Calculated properties

Q: What does r²SCAN+rVV10 give for Cl5Fr2OPa in I4mm, No. 107?
A: The energy above hull is 0.0 meV/atom, the density is 4.95 g/cm³ and the formation energy with spin-orbit coupling is -2.538 eV/atom.

Task: estimate the r2SCAN result for GaLi4O6Os in C2, No. 5.
Answer: calculated band gap 1.48 eV

Q: What does r2SCAN give for AuGa3Mg in P2_1/m, No. 11?
A: The width of hyperbolic range is 0.00 eV and the mean interband ε2 from 800 to 2500 nm is 66.

Task: estimate the HSE06 result for Ag7NbO24S6 in R-3, No. 148.
Answer: calculated least direct gap 3.09 eV and calculated band gap with spin-orbit coupling 2.97 eV

Q: What does r2SCAN give for LaNiRhSnP in P4/nmm?
A: The mean Bader charge (La) is 1.58 e, the mean Bader charge (Ni) is -0.03 e, the mean Bader charge (Rh) is -0.98 e, the mean Bader charge (Sn) is 0.26 e and the mean Bader charge (P) is -0.82 e.

Q: What does r2SCAN give for CTeTi3 in Cmcm, No. 63?
A: The resistivity times mean free path along worst axis is 43.1 ×10⁻¹⁶ Ω m².

Q: What does r2SCAN give for Ca8Ga2In in C2/m, No. 12?
A: The resistivity times mean free path along worst axis is 147 ×10⁻¹⁶ Ω m² and the spin polarisation of current is 53 %.

Q: What does r2SCAN give for Y2CuGa in P21/m?
A: The elastic constant (C46) is -0.6 GPa.

Q: What does r2SCAN give for cubic MgO6Pb2Te?
A: The distance to the next valence band is 0.00 eV.

Q: What does HSE06 give for C3H5AgOS2 in P2_1/c, No. 14?
A: The calculated least direct gap is 2.79 eV and the calculated band gap with spin-orbit coupling is 2.78 eV.

Q: What does r²SCAN+U give for Br6In2LiNp in P2_1/c, No. 14?
A: The calculated least direct gap is 2.77 eV and the calculated band gap with spin-orbit coupling is 2.60 eV.

Task: estimate the r²SCAN+rVV10 result for Bi3CuGd5 in P6_3/mcm, No. 193.
Answer: site moments (Cu) 0.14 μB and site moments (Bi) -0.15 μB

Task: estimate the r2SCAN result for Rh2TaV in P4/mmm, No. 123 (remark: metallic, and in good metals electrons carry most of the heat).
Answer: bulk over shear modulus 2.26, longitudinal sound speed 5.49 km/s, transverse sound speed 2.89 km/s, mean sound speed 3.24 km/s, Debye temperature 393 K and minimum lattice thermal conductivity 1.0 W/(m K)

Task: estimate the r2SCAN result for TiFeNiPt in Pmmm.
Answer: electrons per atom (filled shells, Ti 3d) 2.9, band centre from the Fermi level (filled shells, Ti 3d) -2.74 eV, electrons per atom (filled shells, Fe 3d) 6.7, band centre from the Fermi level (filled shells, Fe 3d) -2.88 eV, electrons per atom (filled shells, Ni 3d) 8.8 and band centre from the Fermi level (filled shells, Ni 3d) -2.27 eV

Q: What does r2SCAN give for CuLa3O in Pnma, No. 62?
A: The electrons per atom (filled shells, La 5d) is 2.1, the band centre from the Fermi level (filled shells, La 5d) is -1.61 eV, the electrons per atom (filled shells, La 4f) is 0.1, the band centre from the Fermi level (filled shells, La 4f) is -2.06 eV, the electrons per atom (filled shells, Cu 3d) is 9.6 and the band centre from the Fermi level (filled shells, Cu 3d) is -3.25 eV.

Q: What does r²SCAN+rVV10 shifted to the HSE06 gap give for P4S3I2 in P-1?
A: The onset of direct absorption at 1 per μm is 2.92 eV, the calculated onset above band gap is 0.04 eV, the onset of direct absorption at 10 per μm is 3.10 eV, the direct absorption at 589 nm is 0.00 per μm and the efficiency of an ideal solar cell 0.5 μm thick by direct absorption is 5.5 %.

Task: estimate the r2SCAN result for CCaF in C2/m, No. 12.
Answer: shear modulus 20.5 GPa, Young's modulus 55.8 GPa, Poisson ratio 0.36, density 2.67 g/cm³, hydrostatic bulk modulus 66.6 GPa and universal anisotropy index 12

Q: What does r2SCAN give for CrRu3 in P6_3/mmc, No. 194?
A: The mean Bader basin volume (Cr) is 9.6 Å³ and the mean Bader basin volume (Ru) is 14.7 Å³.

Q: What does HSE06 give for O8PbSr2V2 in R3m, No. 160?
A: The calculated least direct gap is 4.93 eV, the calculated band gap with spin-orbit coupling is 4.46 eV and the calculated least direct gap with spin-orbit coupling is 4.50 eV.

Q: What does r2SCAN give for AlAu3Ba2Sn4 in P-4m2, No. 115?
A: The resistivity times mean free path along worst axis is 46.1 ×10⁻¹⁶ Ω m².

Task: estimate the r²SCAN+rVV10 result for PdTeS in P3m1.
Answer: states at Fermi level with spin-orbit coupling 0.38 per eV per atom

Task: estimate the r2SCAN result for Ge2PtRhZn4 in P-6m2, No. 187.
Answer: nearest neighbours (Pt–Ge) 2.43 Å, nearest neighbours (Rh–Ge) 2.43 Å, nearest neighbours (Rh–Zn) 2.58 Å and nearest neighbours (Pt–Zn) 2.67 Å

Task: estimate the r²SCAN+rVV10 result for Cs2GeHgS4 in C2, No. 5.
Answer: mean electron mass 0.54 electron masses

Q: What does r2SCAN give for Au4NbZn in P4/mmm, No. 123?
A: The wavelength (dip in reflectance) is 470 nm and the reflectance (dip in reflectance) is 52 %.